DFT results

[r2SCAN] TcP3 (Pnma): RMS displacement per Cartesian direction of P atoms at 0 K = 4.3 pm, RMS displacement per Cartesian direction of P atoms at 300 K = 6.0 pm, RMS displacement per Cartesian direction of Tc atoms at 0 K = 3.0 pm, RMS displacement per Cartesian direction of Tc atoms at 300 K = 4.9 pm
[r2SCAN] CaAlO(BO₃) (Ccc2): position of the strongest Raman peak = 503 1/cm, percent area of the most intense Raman band = 18, scattering efficiency of the strongest Raman-active phonon = 10 ×10⁻⁹ per cm per sr, summed Raman efficiency ΣS_i (all peaks) = 56 ×10⁻⁹ per cm per sr, average electronic dielectric constant = 2.55
[r2SCAN] Fe2VSn (Fm-3m): rms atomic displacement of iron per Cartesian direction at 0 K = 0.041 Å, rms atomic displacement of vanadium per Cartesian direction at 0 K = 0.042 Å, rms atomic displacement of tin per Cartesian direction at 0 K = 0.033 Å
[r2SCAN+SOC] Hf₂ZrNi₄Sb₄ (I-42m), hole transport (remark: The undoped crystal's own electrons and holes change the coefficient by 10 μV/K or more up to 10¹⁸ per cm³ at 600 K and up to 10¹⁹ at 900 K, and the second set's often at heavier doping and lower temperature too. Those values, of which some even have their sign reversed, hang on the gap, and on giving electrons and holes the same relaxation time. HSE06 gives these bands a gap of 0.87 eV): 300 K Seebeck coefficient when doped to 1e+18 carriers per cubic centimeter = 629 μV/K, 300 K Seebeck coefficient when doped to 1e+19 carriers per cubic centimeter = 431 μV/K, 300 K Seebeck coefficient when doped to 1e+20 carriers per cubic centimeter = 241 μV/K, 300 K Seebeck coefficient when doped to 1e+21 carriers per cubic centimeter = 86 μV/K
[r2SCAN] CaCu₂GeS₄ (I-42m): position of the strongest Raman peak = 363 1/cm, percent area of the most intense Raman band = 47, scattering efficiency of the strongest Raman-active phonon = 5900 ×10⁻⁹ per cm per sr, summed Raman efficiency ΣS_i (all peaks) = 12000 ×10⁻⁹ per cm per sr, average electronic dielectric constant = 6.71
[r2SCAN] SrMnPF (P4/nmm), at 600 K: a-axis lattice thermal conductivity = 4.7 W/(m K), LTC along the b-axis = 4.7 W/(m K), lattice thermal conductivity along [001] = 2.5 W/(m K)
[r2SCAN] Ge₂Ta₂O₇ (Cmc2₁): NLO coefficient d_powder = 3.57 pm/V, max. d_SHG (all polarizations parallel) = 5.29 pm/V, nonlinear optical Miller delta δM = 0.045 pm/V
[r2SCAN+SOC] KF (Fm-3m), conduction electrons: 600 K Seebeck coefficient when doped to 1e+18 carriers per cubic centimeter = -506 μV/K, 600 K Seebeck coefficient when doped to 1e+19 carriers per cubic centimeter = -310 μV/K, 600 K Seebeck coefficient when doped to 1e+20 carriers per cubic centimeter = -133 μV/K
[r2SCAN] Ca₂Si₅N₈ (Cc) (remark: signs depend on the cell's orientation): e31 coefficient = -0.07 C/m², e32 coefficient = -0.17 C/m², e33 coefficient = -0.27 C/m², e35 coefficient = -0.06 C/m²
[r2SCAN+rVV10 and r2SCAN] ordered Mg₀.₅Hg₀.₅Se (Pmn2₁): elastic stiffness C11 = 73.3 GPa, elastic stiffness C12 = 44.8 GPa, elastic stiffness C13 = 39.2 GPa, elastic stiffness C22 = 67.8 GPa, elastic stiffness C23 = 35.0 GPa, elastic stiffness C33 = 81.8 GPa
[r2SCAN] KAl2(PO4)2(OH)·4H2O (Pba2): NLO coefficient d_powder = 0.43 pm/V, max. d_SHG (all polarizations parallel) = 0.60 pm/V, nonlinear optical Miller delta δM = 0.148 pm/V
[r2SCAN+rVV10] half-Heusler LiCdSb (remark: without LO-TO splitting): maximum zone-center phonon frequency (no LO-TO splitting) = 245 1/cm